r2SCAN gives Ho2CuB4O10 (space group P21/c) (at 300 K) a wavenumber below which modes carry 50% of the heat in a polycrystal with 100 nm grains of 86 cm-1 and a wavenumber below which modes carry 90% of the heat in a polycrystal with 100 nm grains of 460 cm-1.
r2SCAN+rVV10 gives monoclinic KPrSiS4 (space group No. 4) (at 300 K) a wavenumber below which modes carry 50% of the heat in a polycrystal with 100 nm grains of 39 cm-1 and a wavenumber below which modes carry 90% of the heat in a polycrystal with 100 nm grains of 193 cm-1.
r2SCAN+rVV10 predicts that orthorhombic Cs2Pd3S4 (space group No. 69) (at 300 K) has a wavenumber below which modes carry 50% of the heat in a polycrystal with 100 nm grains of 82 cm-1 and a wavenumber below which modes carry 90% of the heat in a polycrystal with 100 nm grains of 143 cm-1.
r2SCAN+U predicts that triclinic NiV(BO3)2 (space group No. 2) (at 600 K) has a wavenumber below which modes carry 50% of the heat in a polycrystal with 100 nm grains of 140 cm-1 and a wavenumber below which modes carry 90% of the heat in a polycrystal with 100 nm grains of 337 cm-1.
r2SCAN predicts that Ba3BP3O12 (space group Ibca) (at 300 K) has a wavenumber below which modes carry 50% of the heat in a polycrystal with 100 nm grains of 50 cm-1 and a wavenumber below which modes carry 90% of the heat in a polycrystal with 100 nm grains of 445 cm-1.
r2SCAN gives cubic ZrFeIrAl (space group No. 216) (at 600 K) a wavenumber below which modes carry 50% of the heat in a polycrystal with 100 nm grains of 97 cm-1 and a wavenumber below which modes carry 90% of the heat in a polycrystal with 100 nm grains of 249 cm-1.
r2SCAN gives cubic Mg6HfS8 (space group No. 225) (at 600 K) a wavenumber below which modes carry 50% of the heat in a polycrystal with 100 nm grains of 105 cm-1 and a wavenumber below which modes carry 90% of the heat in a polycrystal with 100 nm grains of 253 cm-1.
r2SCAN gives monoclinic SmNbO4 (at 300 K) a wavenumber below which modes carry 50% of the heat in a polycrystal with 100 nm grains of 87 cm-1 and a wavenumber below which modes carry 90% of the heat in a polycrystal with 100 nm grains of 365 cm-1.